Simulation summary

LAK + Boltzmann transport with a constant mean free path run on I (space group Immm), r2SCAN structure, axes a < b < c (remark: not checked against measurements; without dispersion, so weakly bound layers or chains may lie too far apart; the lattice has imaginary phonons at 295 K in one or more functionals) finished: transverse orbital magnetoresistance Δρ/ρ at Bλ = 100 T nm (averaged over three axes) = 0.11 %, transverse orbital magnetoresistance Δρ/ρ at Bλ = 1000 T nm (averaged over three axes) = 8.7 %, orbital Δρ/ρ (B ∥ I, three-axis average, Bℓ = 100 T nm) = 0.096 %, orbital Δρ/ρ (B ∥ I, three-axis average, Bℓ = 1000 T nm) = 6.5 %
PBEsol + Boltzmann transport with a constant mean free path run on LaRuGe3 (space group I4mm), at the r2SCAN equilibrium geometry (remark: not checked against measurements) finished: transverse orbital magnetoresistance Δρ/ρ at Bλ = 100 T nm (averaged over three axes) = 0.52 %, transverse orbital magnetoresistance Δρ/ρ at Bλ = 1000 T nm (averaged over three axes) = 26 %, orbital Δρ/ρ (B ∥ I, three-axis average, Bℓ = 100 T nm) = 0.16 %, orbital Δρ/ρ (B ∥ I, three-axis average, Bℓ = 1000 T nm) = 7.0 %
HSE06 + Boltzmann transport with a constant mean free path run on Hf3Ge2 (space group P4/mbm), at the r2SCAN equilibrium geometry (remark: not checked against measurements) finished: transverse orbital magnetoresistance Δρ/ρ at Bλ = 100 T nm (averaged over three axes) = 0.59 %, transverse orbital magnetoresistance Δρ/ρ at Bλ = 1000 T nm (averaged over three axes) = 23 %, orbital Δρ/ρ (B ∥ I, three-axis average, Bℓ = 100 T nm) = 0.32 %, orbital Δρ/ρ (B ∥ I, three-axis average, Bℓ = 1000 T nm) = 6.9 %
r²SCAN + Boltzmann transport with a constant mean free path run on Ta2PdSe6 (space group C2/m), r2SCAN structure, axes b < c < a (remark: not checked against measurements; without dispersion, so weakly bound layers or chains may lie too far apart) finished: transverse orbital magnetoresistance Δρ/ρ at Bλ = 100 T nm (averaged over three axes) = 3.0 %, transverse orbital magnetoresistance Δρ/ρ at Bλ = 1000 T nm (averaged over three axes) = 74 %, orbital Δρ/ρ (B ∥ I, three-axis average, Bℓ = 100 T nm) = 3.5 %, orbital Δρ/ρ (B ∥ I, three-axis average, Bℓ = 1000 T nm) = 76 %
r²SCAN + Boltzmann transport with a constant mean free path run on Bi9I2 (space group P21/m), r2SCAN structure, axes b < a < c (remark: not checked against measurements; without dispersion, so weakly bound layers or chains may lie too far apart) finished: transverse orbital magnetoresistance Δρ/ρ at Bλ = 100 T nm (averaged over three axes) = 4.1 %, transverse orbital magnetoresistance Δρ/ρ at Bλ = 1000 T nm (averaged over three axes) = 100 %, orbital Δρ/ρ (B ∥ I, three-axis average, Bℓ = 100 T nm) = 2.4 %, orbital Δρ/ρ (B ∥ I, three-axis average, Bℓ = 1000 T nm) = 43 %
HSE06 + Boltzmann transport with a constant mean free path run on NbOsTe4 (space group Pmn21), r2SCAN structure, axes a < b < c (remark: not checked against measurements; without dispersion, so weakly bound layers or chains may lie too far apart) finished: transverse orbital magnetoresistance Δρ/ρ at Bλ = 100 T nm (averaged over three axes) = 2.2 %, transverse orbital magnetoresistance Δρ/ρ at Bλ = 1000 T nm (averaged over three axes) = 81 %, orbital Δρ/ρ (B ∥ I, three-axis average, Bℓ = 100 T nm) = 0.52 %, orbital Δρ/ρ (B ∥ I, three-axis average, Bℓ = 1000 T nm) = 10 %
HSE06 + Boltzmann transport with a constant mean free path run on YNi2Ge2 (space group I4/mmm), at the r2SCAN equilibrium geometry (remark: not checked against measurements) finished: transverse orbital magnetoresistance Δρ/ρ at Bλ = 100 T nm (averaged over three axes) = 0.95 %, transverse orbital magnetoresistance Δρ/ρ at Bλ = 1000 T nm (averaged over three axes) = 20 %, orbital Δρ/ρ (B ∥ I, three-axis average, Bℓ = 100 T nm) = 0.47 %, orbital Δρ/ρ (B ∥ I, three-axis average, Bℓ = 1000 T nm) = 9.6 %
r²SCAN + spin-orbit coupling + Boltzmann transport with a constant mean free path run on Ba2Mg3Si4 (space group C2/m), r2SCAN-optimized geometry with lattice parameters b < a < c (remark: not checked against measurements) finished: transverse orbital magnetoresistance Δρ/ρ at Bλ = 100 T nm (averaged over three axes) = 7.1 %, transverse orbital magnetoresistance Δρ/ρ at Bλ = 1000 T nm (averaged over three axes) = 200 %, orbital Δρ/ρ (B ∥ I, three-axis average, Bℓ = 100 T nm) = 3.1 %, orbital Δρ/ρ (B ∥ I, three-axis average, Bℓ = 1000 T nm) = 43 %